SevenNet-l3i5 (machine-learned potential) predicts that In$_3$PAs$_2$ [Imm2, No. 44] has a bulk modulus of 50 GPa.
EAM (force field) predicts that Pd$_2$Fe$_2$CoPtNi$_2$ [Pmmm, No. 47] (superlattice with 1/1 periodicity) has a bulk modulus of 169 GPa.
PBE predicts that ZrSi$_2$CGe$_2$ [Imm2, No. 44] has a bulk modulus of 91 GPa.
PET-OMat-S (machine-learned potential) predicts that Li$_4$GaBSb$_2$ [R$\bar{3}$m, No. 166] (superlattice with 1/1 periodicity) has a bulk modulus of 38 GPa.